1. Ti3Mo(110) [Imma, no. 74], film 6.8 angstroms in thickness: DFT (r2SCAN) (remark: doubtful: it includes the strain energy of another functional's geometry) E_surf 2.07 J m⁻²
2. β-FeB [Pnma], (001) surface, 5.9 Å film: PET-OMat-S (machine-learned potential) E_surf 2.82 J m⁻²
3. BaReF6(11-20) [R-3m, no. 166], film 3.7 angstroms in thickness: PBEsol+SOC (remark: doubtful: it includes the strain energy of another functional's geometry) E_surf 0.21 J m⁻²
4. La3NiSi3 [Imm2], (010) surface, 6.5 Å film: r2SCAN+rVV10 E_surf 1.57 J m⁻²
5. BaTeI [Immm], (010) surface, 13.0 Å film: SevenNet-0 (machine-learned potential) E_surf 0.08 J m⁻²
6. CsKS(100) [P4/nmm, no. 129], film 15.1 angstroms in thickness: DFT (r2SCAN) E_surf 0.26 J m⁻²
7. BaAl2S4 (barium aluminum sulfide) [P4/nbm, no. 125], (100) slab, film 3.8 angstroms in thickness: rev-vdW-DF2 (remark: doubtful: it includes the strain energy of another functional's geometry) E_surf 0.39 J m⁻²
8. Rb2PdP2 [Cmcm], (100) surface, 13.0 Å film: vdW-DF-C09 (remark: doubtful: it includes the strain energy of another functional's geometry) E_surf 0.50 J m⁻²
9. Cd3SnSe4(100) [I-42m, no. 121], film 15.6 angstroms in thickness: PET-OMat-S (machine-learned potential) E_surf 0.50 J m⁻²
10. KTlSe2(101) [I4/mcm, no. 140], film 13.2 angstroms in thickness: hybrid DFT (HSE06) E_surf 0.31 J m⁻²
11. Y5S6(010) [C2/m, no. 12], film 11.5 angstroms in thickness: DFT (LDA) (remark: doubtful: it includes the strain energy of another functional's geometry) E_surf 1.73 J m⁻²
12. V8W(101) [I4/mmm, no. 139], film 5.7 angstroms in thickness: MACE-MPA-0 (machine-learned potential) E_surf 2.77 J m⁻²
13. Ag2Zn8Ga(100) [C2/m, no. 12], film 20.1 angstroms in thickness: PET-OMat-S (machine-learned potential) E_surf 0.84 J m⁻²
14. MgAg3ZnGa(100) [P2_1/m, no. 11], film 22.2 angstroms in thickness: r2SCAN+SOC (remark: doubtful: it includes the strain energy of another functional's geometry) E_surf 1.01 J m⁻²
15. TiAu2Al(110) [Fm-3m, no. 225], film 11.3 angstroms in thickness: DFT (r2SCAN) E_surf 1.37 J m⁻²
16. Sr3Ir2Ga4(010) [C2/m, no. 12], film 4.5 angstroms in thickness: DFT (r2SCAN) E_surf 0.85 J m⁻²